Computed values

Calculations on BaCa2Cu2In2 in R-3m with r2SCAN+D3(BJ) yield an electronic density of states near the Fermi level (within about 0.2 eV) of 0.742 states/eV per atom.
With r2SCAN+D3(BJ), we obtain for V5Se2 in I4/mmm an electronic density of states near the Fermi level (within about 0.2 eV) of 0.833 states/eV per atom, a C11 of 252.8 GPa, a C12 of 103.6 GPa, a C13 of 34.16 GPa, a C33 of 103.9 GPa and a C44 of -10.27 GPa.
With DFT-PBEsol, we obtain for Ni4Zn3 in I4/mmm an electronic density of states near the Fermi level (within about 0.2 eV) of 0.863 states/eV per atom.
Calculations on CaCu5-type LaNi5 with DFT-r2SCAN yield an electronic density of states near the Fermi level (within about 0.2 eV) of 0.687 states/eV per atom, a spin polarisation in the vicinity of the Fermi level of -55.63 % and a highest spin moment of any atom of 0.425 μB.
Calculations on AuBa4Pd2 in R-3m (lattice fixed to that of Ca4Pd2Au) with DFT-PBEsol yield an electronic density of states near the Fermi level (within about 0.2 eV) of 0.347 states/eV per atom.
With MN15-L, we obtain for CCo2MgRh in P4/mmm (+2.25% (001) biaxial strain) an electronic density of states near the Fermi level (within about 0.2 eV) of 0.639 states/eV per atom, a spin polarisation in the vicinity of the Fermi level of -46.78 % and a highest spin moment of any atom of 1.615 μB.
With DFT (LDA), we obtain for CMoSi2TaY2 in Cm (lattice fixed to that of Y2CrMoCSi2) an electronic density of states near the Fermi level (within about 0.2 eV) of 0.443 states/eV per atom.
With DFT-PBEsol, we obtain for CaAuGe2 in Cmcm (on the lattice of SrAuGe2) an electronic density of states near the Fermi level (within about 0.2 eV) of 0.377 states/eV per atom.
With optB88-vdW, we obtain for Ir2NiSe4 in C2/m an electronic density of states near the Fermi level (within about 0.2 eV) of 0.772 states/eV per atom.
Calculations on WZn6 in Fm-3m with OFR2 yield an electronic density of states near the Fermi level (within about 0.2 eV) of 0.526 states/eV per atom.
Calculations on Ag6AlMg in P4/mmm with DFT-r2SCAN yield an electronic density of states near the Fermi level (within about 0.2 eV) of 0.279 states/eV per atom.
With DFT (LDA), we obtain for Nb3Zn2 in I4/mmm (lattice fixed to that of Nb3Au2) an electronic density of states near the Fermi level (within about 0.2 eV) of 0.857 states/eV per atom.
Calculations on N2NbTi in R-3m with optPBE-vdW yield an electronic density of states near the Fermi level (within about 0.2 eV) of 0.452 states/eV per atom and a Fermi velocity averaged over the Fermi surface of 6.868 10⁵ m/s.
Measurements on unstrained CoPt (CuAuI type, P4/mmm) find an ordered moment of 1.6 μB (for Co, atomically ordered). Calculations on CoPt in P-3m1 (+1% (0001) biaxial strain) with DFT (LDA) yield an electronic density of states near the Fermi level (within about 0.2 eV) of 0.759 states/eV per atom, a Fermi velocity averaged over the Fermi surface of 4.621 10⁵ m/s, a spin polarisation in the vicinity of the Fermi level of -42.92 %, a highest spin moment of any atom of 1.831 μB and a M_orb for the most magnetic atomic species of 0.101 μB.
Calculations on LaC2 in Fm-3m with rSCAN yield an electronic density of states near the Fermi level (within about 0.2 eV) of 0.860 states/eV per atom and a Fermi velocity averaged over the Fermi surface of 5.282 10⁵ m/s.
With DFT-HSE06, we obtain for Sn4GeSi3 in P3m1 (at 3 GPa) an electronic density of states near the Fermi level (within about 0.2 eV) of 0.164 states/eV per atom.
With DFT (LDA), we obtain for CSi3Sn4 in Amm2 (+1% (001) biaxial strain) an electronic density of states near the Fermi level (within about 0.2 eV) of 0.110 states/eV per atom.
With MS2, we obtain for AgTiZn2 in Fm-3m an electronic density of states near the Fermi level (within about 0.2 eV) of 0.590 states/eV per atom and a Fermi velocity averaged over the Fermi surface of 3.559 10⁵ m/s.
With WC, we obtain for Cu4InLa in Cmmm (lattice fixed to that of LaPd4In) an electronic density of states near the Fermi level (within about 0.2 eV) of 0.484 states/eV per atom.
With DFT-r2SCAN, we obtain for CoPd2Sn4 in C2/m (+3% (001) biaxial strain) an electronic density of states near the Fermi level (within about 0.2 eV) of 0.460 states/eV per atom, a strain energy of 10.60 meV per atom and an average in-plane normal stress (+ tensile, − compressive) of 2.179 GPa.
With DFT-PBEsol, we obtain for Ca2O6RuSb in C2/m an electronic density of states near the Fermi level (within about 0.2 eV) of 0.438 states/eV per atom, a spin polarisation in the vicinity of the Fermi level of -89.76 % and a highest spin moment of any atom of 0.745 μB.
With DFT-HSE06, we obtain for ZrBi in P213 an electronic density of states near the Fermi level (within about 0.2 eV) of 0.394 states/eV per atom, a Hill-averaged shear modulus G_H of 57.69 GPa, a Hill-averaged Young's modulus of 145.5 GPa, a C11 of 200.5 GPa, a C12 of 52.25 GPa and a C44 of 48.75 GPa.
With AM05, we obtain for GeMnZr in P-62m (two-up, one-down spin sequence) an electronic density of states near the Fermi level (within about 0.2 eV) of 1.024 states/eV per atom, a spin polarisation in the vicinity of the Fermi level of -6.00 %, a highest spin moment of any atom of 2.251 μB and a relative total energy (ferromagnetic start = 0) of 45.19 meV per Mn atom.
With DFT (LDA), we obtain for CaCoGe2Ni in I-4m2 ((001) biaxial strain, ε_∥ = -3%, ε_⊥ = 0) an electronic density of states near the Fermi level (within about 0.2 eV) of 0.693 states/eV per atom, a highest spin moment of any atom of 0.000 μB, a strain energy of 21.56 meV per atom and an average in-plane normal stress (+ tensile, − compressive) of -8.261 GPa.